formula & space group & system & method & result \\
\hline
2H-MoTe2 & P63/mmc & In on Mo's site & r2SCAN+rVV10 & distance between In and its nearest neighbor Te in the +1 charge state 2.84 angstrom; off-center displacement of In (charge state +1) 0.30 angstrom; distance between In and its nearest neighbor Te in the -2 charge state 2.85 angstrom; off-center displacement of In (charge state -2) 0.12 angstrom \\
cubic zinc telluride & - & indium incorporated on the zinc sublattice & DD-RSH-CAM & distance between In and its nearest neighbor Te in the +1 charge state 2.76 angstrom; off-center displacement of In (charge state +1) 0.04 angstrom; distance between In and its nearest neighbor Te in the -1 charge state 2.91 angstrom; off-center displacement of In (charge state -1) 1.87 angstrom \\